Computed values

Calculations on the neutral V_Sc defect in cubic CuNi₄Sc in F4̄3m, cubic (24-atom cell, from the pure elements) with PET-OMAD-S (machine-learned potential) yield a formation enthalpy of 4.95 eV.

With N12, we obtain for the Rh_Al defect in tetragonal Al₂NiO₄ in I4₁/amd, tetragonal (1 in 8) a ΔE_sub of 5.42 eV.

With DFT-r2SCAN, we obtain for a neutral In vacancy (site 4 of 5) in In5Al3Sb8 in Cm (48-atom cell, from the pure elements) a formation enthalpy of 2.55 eV.

With r2SCAN+D3(BJ)-ATM, we obtain for monoclinic Ag₄In₂Zn in C2/m, monoclinic a density of states N(E) averaged over approximately EF ± 0.2 eV of 0.285 states/eV per atom.

Calculations on tetragonal BrOY in P4/nmm, tetragonal with DFT-HSE06 yield a theoretical VBM–CBM gap of 5.78 eV.

Calculations on K substituting for Ti in anatase TiO2 in I41/amd (1 in 10) with DFT-r2SCAN yield a ΔE_sub of 12.03 eV.

With SG4, we obtain for the (100) surface of Ru5Ir4 in I4/mmm (16.1 Å film) a vacuum work function of 4.48 eV.

Calculations on the neutral V_Zr defect in trigonal Se₆Sn₂Zr in P3̄m1, trigonal (36-atom cell) with DFT (LDA) yield a theoretical gap between the highest occupied and lowest unoccupied levels of 0.000 eV.

Calculations on cubic Co₄Ge₃Nb₄Si in P4̄3m, cubic with OFR2 yield a V/N of 14.9 A^3/atom.

Calculations on the Ta_Hf defect in tetragonal AlHfPtRh in I4̄m2, tetragonal (1 in 8) with DFT-HSE06 yield a ΔE_sub of 1.39 eV.

With HSE12, we obtain for Sr4SnP in P4/mmm a density of states N(E) averaged over approximately EF ± 0.2 eV of 0.355 states/eV per atom.

Calculations on a monoclinic As₃Ga₂In₃P₂(0 1 0) slab in Cm, monoclinic (4.1 Å film) with DFT (LDA) (remark: doubtful: it includes the strain energy of another functional's geometry) yield a γ_surf of 0.64 J m⁻².